Computed values

Ba<sub>2</sub>Sc<sub>2</sub>Mg<sub>15</sub> in R-3m by DFT-r2SCAN → electrons per atom (filled shells, Ba 5p) 6.0, band centre from the Fermi level (filled shells, Ba 5p) -13.86 eV, electrons per atom (filled shells, Sc 3d) 2.1, band centre from the Fermi level (filled shells, Sc 3d) -0.92 eV
Y<sub>3</sub>RhB<sub>7</sub> in Cmcm by DFT-r2SCAN → resistivity times mean free path along worst axis 47.7 ×10⁻¹⁶ Ω m²
Ca<sub>2</sub>NiPtP<sub>2</sub> in Pmc2<sub>1</sub> by DFT-r2SCAN → electrons per atom (filled shells, Ni 3d) 8.9, band centre from the Fermi level (filled shells, Ni 3d) -2.21 eV, electrons per atom (filled shells, Pt 5d) 9.1, band centre from the Fermi level (filled shells, Pt 5d) -3.93 eV, electrons per atom (filled shells, P 3p) 4.3, band centre from the Fermi level (filled shells, P 3p) -3.70 eV
Cs<sub>2</sub>LiRuCl<sub>6</sub> in P-3m1 by r²SCAN+rVV10 shifted to the HSE06 gap → refractive index at 589 nm (across c) 1.92, refractive index at 589 nm (along c) 1.88
TiW in P4/nmm by DFT-r2SCAN → electrons per atom (filled shells, Ti 3d) 2.9, band centre from the Fermi level (filled shells, Ti 3d) -1.40 eV, electrons per atom (filled shells, W 5d) 5.1, band centre from the Fermi level (filled shells, W 5d) -2.22 eV
Nb3V8In in P3m1 by DFT-r2SCAN → electrons per atom (filled shells, In 5p) 2.7, band centre from the Fermi level (filled shells, In 5p) -2.82 eV
Zr<sub>2</sub>Ni<sub>3</sub>Si in P6<sub>3</sub>/mmc by DFT-r2SCAN → quadrupole coupling size (Ni) 4.73 MHz, highest NQR line (Ni) 2.69 MHz, field gradient Vzz (Si) 0.04 ×10²¹ V/m², field gradient's asymmetry (Si) 0.00
Ag<sub>3</sub>Sn<sub>4</sub>Se<sub>8</sub> in C2/m by r²SCAN+rVV10 → electrons per atom (filled shells, Ag 4d) 9.8, band centre from the Fermi level (filled shells, Ag 4d) -3.99 eV, electrons per atom (filled shells, Sn 5s) 1.6, band centre from the Fermi level (filled shells, Sn 5s) -6.94 eV, electrons per atom (filled shells, Sn 5p) 1.9, electrons per atom (filled shells, Se 4p) 4.6
NiPt<sub>2</sub>Cu<sub>5</sub> in Pbam by DFT-r2SCAN → plasma frequency 5.32 eV, rms Fermi velocity 5.35 ×10⁵ m/s, resistivity times mean free path 11.0 ×10⁻¹⁶ Ω m², lowest plasma frequency 5.03 eV, highest plasma frequency 5.46 eV, resistivity times mean free path along best axis 10.2 ×10⁻¹⁶ Ω m²
BaSrMgZn in F-43m by DFT-r2SCAN → volume 35.5 Å³ per atom
Na<sub>2</sub>TlAg<sub>3</sub>Br<sub>6</sub> in C2/m by r²SCAN+rVV10 shifted to the HSE06 gap → onset of direct absorption at 1 per μm 3.71 eV, calculated onset above band gap 0.65 eV, onset of direct absorption at 10 per μm 4.13 eV, direct absorption at 589 nm 0.00 per μm, efficiency of an ideal solar cell 0.5 μm thick by direct absorption 0.4 %
Ba2PbB6O12 in R-3 by DFT-r2SCAN → mean electron effective mass 1.40 electron masses
RbK2TiBr6 in P1, triclinic by r²SCAN+U+rVV10 → field gradient Vzz (Rb) 1.45 ×10²¹ V/m², field gradient's asymmetry (Rb) 0.26, quadrupole coupling size (Rb) 4.69 MHz, highest NQR line (Rb) 2.37 MHz, field gradient Vzz (Ti) 8.83 ×10²¹ V/m², field gradient's asymmetry (Ti) 0.07
SrCa<sub>4</sub>Ag in P2<sub>1</sub>/m by DFT-r2SCAN → field gradient Vzz (Sr) -0.85 ×10²¹ V/m², field gradient's asymmetry (Sr) 0.03, quadrupole coupling size (Sr) 6.28 MHz, highest NQR line (Sr) 1.05 MHz, field gradient Vzz (Ag) 2.38 ×10²¹ V/m², field gradient's asymmetry (Ag) 0.87
DyFe3(BO3)4 in P3121, trigonal by r²SCAN+U → bulk modulus 166 GPa
FrNa<sub>2</sub>NbSe<sub>4</sub> in I-42m by r²SCAN+rVV10 → mean electron effective mass 1.10 electron masses
AgSn<sub>2</sub>SeS<sub>3</sub> in R-3m by r²SCAN+rVV10 → mean interband ε2 from 800 to 2500 nm 0.63
YPd<sub>3</sub>Al<sub>2</sub> in P6<sub>3</sub>/mmc by DFT-r2SCAN → nearest neighbours (Pd–Al) 2.53 Å, nearest neighbours (Y–Pd) 2.95 Å
TiTa<sub>3</sub>Fe<sub>4</sub> in P4/mmm by DFT-r2SCAN → plasma frequency 4.40 eV, rms Fermi velocity 4.35 ×10⁵ m/s, resistivity times mean free path 11.7 ×10⁻¹⁶ Ω m², lowest plasma frequency 3.56 eV, highest plasma frequency 4.77 eV, resistivity times mean free path along best axis 9.93 ×10⁻¹⁶ Ω m²
IrSe<sub>2</sub>F in C2/m by DFT-r2SCAN → distance to the next valence band 0.54 eV
Li3Mg2WO6 in C2/m by r²SCAN+U shifted to the HSE06 gap → refractive index at 589 nm (along b) 1.77, refractive index at 589 nm (nearly perpendicular to the ab plane) 1.97, refractive index at 589 nm (at 9° from a) 2.21
Gd<sub>2</sub>AuGe in Amm2 by DFT-r2SCAN → formation energy -0.90 eV per atom
BaCrIO6 in P312 by DFT-r2SCAN → field gradient Vzz (Ba) -15.4 ×10²¹ V/m², field gradient's asymmetry (Ba) 0.00, quadrupole coupling size (Ba) 87.7 MHz, highest NQR line (Ba) 43.9 MHz, field gradient Vzz (Cr) 1.62 ×10²¹ V/m², field gradient's asymmetry (Cr) 0.02
Cu<sub>2</sub>Mn(PO<sub>4</sub>)<sub>2</sub> in P1 by r²SCAN+U → net magnetic moment 0.00 μB per atom